Calculated properties

When V_O defect in the interface region of HfO$_{2}$ on Ge(001) (0.4 Å into the amorphous HfO2 from interface 1, the upper (001) face of Ge against HfO2, at a site bonded to 2 Ge + 1 Hf) is calculated with DFT (r2SCAN) (remark: one site in one model; one charge is only metastable; a nearby site is lower; a lower state of another sort isn't counted; includes a wider rearrangement of the stack; a lower structure may be missing; a broken-symmetry spin state; the same calculation in HSE06 missed its lab check), the transition level above valence band of Ge (+2/0) is -0.29 eV.
When an O vacancy with 2 H atoms added near the interface between Al$_{2}$O$_{3}$ and Ge(001) (a-Al$_{2}$O$_{3}$ region, 0.4 Å from interface 1 (top face of Ge(001) facing Al$_{2}$O$_{3}$)) is calculated with HISS (remark: one site in one model; one charge is only metastable; the same calculation in HSE06 missed its lab check), the transition level above valence band of Ge (-1/-2) is 1.13 eV.
When a near-interfacial V_Ge center in a GeO$_{2}$-on-Ge(001) stack (Ge side of interface 2, 8.4 Å in, site bound to 4 Ge) is calculated with DFT (r2SCAN) (remark: one site in one model; one charge is only metastable; not converged with the cell's size; the same calculation in HSE06 missed its lab check), the transition level above valence band of Ge (+1/0) is -0.46 eV, the transition level above valence band of Ge (0/-1) is -0.14 eV, the transition level above valence band of Ge (-2/-3) is 0.48 eV and the transition level above valence band of Ge (-3/-4) is 0.72 eV.
When interstitial H near the interface of pseudomorphic Ge on Si(001) (6.8 Å into the Si from interface 1, bonded to 2 Si at charge +1, bonded to 1 Si at charge -1) is calculated with HISS (remark: one site in one model; a metastable level in HSE06; the same calculation in HSE06 missed its lab check), the transition level above valence band of Ge (+1/0) is 0.17 eV.